Computed values

LaScGa6 [P4/mmm, tetragonal], neutral Sc-site vacancy (V_Sc), cell size N_atoms = 32 by r²SCAN => mean outward NN displacement Δr around the defect -0.106 Å, largest displacement of a host atom 0.151 Å
monazite-type EuPO4, neutral O-site vacancy (V_O) (site 4 of 4), cell size N_atoms = 24 by PBEsol => mean outward NN displacement Δr around the defect 0.005 Å, largest displacement of a host atom 0.397 Å
SrAuP [I-4m2, tetragonal], neutral P on the Au site (P_Au), cell size N_atoms = 30 by r²SCAN => mean outward NN displacement Δr around the defect 0.087 Å, largest displacement of a host atom 0.267 Å
In4HgTe3 [P2/c, monoclinic], neutral Hg on the In site (Hg_In) (next to 2 Hg and 4 Te), cell size N_atoms = 32 by r²SCAN => mean outward NN displacement Δr around the defect 0.048 Å, largest displacement of a host atom 0.091 Å
clinopyroxene NaInGe2O6, neutral O-site vacancy (V_O) (3-fold site), cell size N_atoms = 40 by HSE06 => mean outward NN displacement Δr around the defect -0.298 Å, largest displacement of a host atom 0.325 Å
Ni2VPO7 [Cm, monoclinic], neutral vanadium on the Ni site, cell size N_atoms = 33 by HSE06 => mean outward NN displacement Δr around the defect -0.096 Å, largest displacement of a host atom 0.833 Å
TeBr4 [C2/c, monoclinic], neutral Br-site vacancy (V_Br) (2-fold site), cell size N_atoms = 30 by r2SCAN+D3(BJ) => mean outward NN displacement Δr around the defect -0.104 Å, largest displacement of a host atom 0.224 Å
La3Zn2Sn2 [Immm, orthorhombic], neutral La-site vacancy (V_La) (7-fold site), cell size N_atoms = 35 by r²SCAN => mean outward NN displacement Δr around the defect 0.035 Å, largest displacement of a host atom 0.106 Å
Ba4NiO6 [R-3c, rhombohedral], neutral O-site vacancy (V_O), cell size N_atoms = 44 by HSE06 => mean outward NN displacement Δr around the defect 0.131 Å, largest displacement of a host atom 1.530 Å
Y2AuCu4Ga3 [P-4m2, tetragonal], neutral Cu-site vacancy (V_Cu) (site 1 of 3), cell size N_atoms = 30 by r²SCAN => mean outward NN displacement Δr around the defect -0.272 Å, largest displacement of a host atom 0.303 Å
In3Al2N3P2 [Cm], neutral In vacancy (site 2 of 3), 30-atom cell by r²SCAN => mean outward NN displacement Δr around the defect -0.882 Å, largest displacement of a host atom 2.413 Å
BaPtCu [P-6m2], neutral Cu vacancy, 24-atom cell by r²SCAN => mean outward NN displacement Δr around the defect 0.134 Å, largest displacement of a host atom 0.134 Å
Mg2ScZn9 [C2/m], neutral Mg vacancy, 36-atom cell by r²SCAN => mean outward NN displacement Δr around the defect -0.030 Å, largest displacement of a host atom 0.097 Å
NbSiSe [P4/nmm, tetragonal], neutral Nb-site vacancy (V_Nb), cell size N_atoms = 48 by r2SCAN+D3(BJ) => mean outward NN displacement Δr around the defect -0.021 Å, largest displacement of a host atom 0.106 Å
MgSc2TaN4 [P2/m, monoclinic], neutral Sc-site vacancy (V_Sc) (site 2 of 2), cell size N_atoms = 32 by r²SCAN => mean outward NN displacement Δr around the defect 0.099 Å, largest displacement of a host atom 0.167 Å
TiNbMo2N4 [P-6m2, hexagonal], neutral Nb-site vacancy (V_Nb), cell size N_atoms = 32 by PBEsol => mean outward NN displacement Δr around the defect 0.078 Å, largest displacement of a host atom 0.137 Å
CdSn2Te3 [I4/mmm], neutral Te-on-Sn antisite, 30-atom cell by r²SCAN => mean outward NN displacement Δr around the defect 0.079 Å, largest displacement of a host atom 0.434 Å
Hf6NbC4N3 [Cm, monoclinic], neutral N on the C site (N_C) (site 1 of 4), cell size N_atoms = 42 by PBEsol => mean outward NN displacement Δr around the defect 0.013 Å, largest displacement of a host atom 0.035 Å
CaAu6Si2 [P4/mmm, tetragonal], neutral Si-site vacancy (V_Si), cell size N_atoms = 36 by r²SCAN => mean outward NN displacement Δr around the defect -0.075 Å, largest displacement of a host atom 0.105 Å
TaMoS3Se [P-3m1, trigonal], neutral Mo-site vacancy (V_Mo), cell size N_atoms = 36 by r2SCAN+rVV10 => mean outward NN displacement Δr around the defect 0.062 Å, largest displacement of a host atom 0.332 Å
Fe5Co6Si [Immm], neutral Co vacancy (14-fold site), 24-atom cell by r²SCAN => mean outward NN displacement Δr around the defect -0.029 Å, largest displacement of a host atom 0.110 Å
K3BP2 [C2/c, monoclinic], neutral B-site vacancy (V_B), cell size N_atoms = 24 by HSE06 => mean outward NN displacement Δr around the defect -0.681 Å, largest displacement of a host atom 0.690 Å
TiNbRu6 [P4/mmm, tetragonal], neutral Ru-site vacancy (V_Ru) (next to 4 Nb and 8 Ru), cell size N_atoms = 32 by r²SCAN => mean outward NN displacement Δr around the defect -0.016 Å, largest displacement of a host atom 0.042 Å
In4Ga2Te3Se3 [P3m1, trigonal], neutral Se-site vacancy (V_Se) (site 3 of 3), cell size N_atoms = 36 by r2SCAN+D3(BJ) => mean outward NN displacement Δr around the defect -0.360 Å, largest displacement of a host atom 0.360 Å